Calculated properties

compound  space group  system  method  remark  result
triclinic In₅GaAl₂O₁₂  P1  biaxially strained by +2% in the (100) plane  PET-OMAD-S (machine-learned potential)  -  energy difference ΔE with respect to the unstrained lattice 6.609 meV/atom; average of the two in-plane principal stresses (tension taken as positive) 4.468 GPa
MgCN2  R-3m  +3% uniaxial strain along [0001]  r2SCAN meta-GGA  -  energy difference ΔE with respect to the unstrained lattice 11.17 meV/atom; tension-positive uniaxial stress 11.29 GPa
TiSnO4  I-4m2  +4.5% biaxial strain in the (001) plane  r2SCAN meta-GGA  -  energy difference ΔE with respect to the unstrained lattice 38.55 meV/atom; average of the two in-plane principal stresses (tension taken as positive) 10.64 GPa
Sn3S5Se  P31m  +0.75% biaxial strain in the (0001) plane  r2SCAN+D3(BJ)  -  energy difference ΔE with respect to the unstrained lattice 1.271 meV/atom; average of the two in-plane principal stresses (tension taken as positive) 1.133 GPa
HfSiO4  I41/amd  +1% biaxial strain in the (001) plane  DFT (PBEsol)  -  energy difference ΔE with respect to the unstrained lattice 2.623 meV/atom; average of the two in-plane principal stresses (tension taken as positive) 3.822 GPa
HgZnS2  Pna21  +1% biaxial strain in the (001) plane  DFT (PBEsol)  -  energy difference ΔE with respect to the unstrained lattice 1.659 meV/atom; average of the two in-plane principal stresses (tension taken as positive) 1.200 GPa
orthorhombic Ca₂ThS₄  Cmmm  -4.5% uniaxial strain parallel to [001]  DFT-LDA  -  energy difference ΔE with respect to the unstrained lattice 15.79 meV/atom; tension-positive uniaxial stress -4.290 GPa
orthorhombic Sc₆AlN₇  Immm  +1.6% biaxial strain in (001), no Poisson relaxation  PET-OMAD-S (machine-learned potential)  -  energy difference ΔE with respect to the unstrained lattice 8.339 meV/atom; average of the two in-plane principal stresses (tension taken as positive) 7.502 GPa
hexagonal ScAgGa  P6̄m2  uniaxially strained by +1.5% along [11̄00], zero transverse strain  PET-MAD-S 1.6 (machine-learned potential)  -  energy difference ΔE with respect to the unstrained lattice 2.301 meV/atom; tension-positive uniaxial stress 2.611 GPa
rhombohedral Al₅P₂As₂Bi  R3m  -1.5% biaxial strain in (0001), no Poisson relaxation  HSE06 hybrid DFT  -  energy difference ΔE with respect to the unstrained lattice 6.183 meV/atom; average of the two in-plane principal stresses (tension taken as positive) -2.815 GPa
monoclinic TaAu₅  C2/m  biaxially strained by -1.5% in the (001) plane  r2SCAN+D3(BJ)-ATM  doubtful  energy difference ΔE with respect to the unstrained lattice 4.298 meV/atom
rhombohedral Cd₂Zn₃S₂Se₃  R3m  biaxially strained by -1% in the (112̄0) plane  DFT (PBEsol)  -  energy difference ΔE with respect to the unstrained lattice 1.569 meV/atom; average of the two in-plane principal stresses (tension taken as positive) -1.081 GPa
cubic KNa₂Sb  Fm3̄m  biaxially strained by -1.6% in the (001) plane  DFT (PBEsol)  -  energy difference ΔE with respect to the unstrained lattice 1.877 meV/atom; average of the two in-plane principal stresses (tension taken as positive) -0.590 GPa
Ga4AlP4As  Imm2  -1.6% biaxial strain in the (010) plane  GFN1-xTB (tight binding)  -  energy difference ΔE with respect to the unstrained lattice 4.969 meV/atom; average of the two in-plane principal stresses (tension taken as positive) -2.249 GPa
Zn3SSeTe  Cm  +2.25% shear strain between [001] and [010]  DFT (PBEsol)  -  energy difference ΔE with respect to the unstrained lattice 1.409 meV/atom; τ_shear 0.875 GPa
SiGeO4  P1  +1% biaxial strain in the (100) plane  r2SCAN meta-GGA  -  energy difference ΔE with respect to the unstrained lattice 0.707 meV/atom; average of the two in-plane principal stresses (tension taken as positive) 0.801 GPa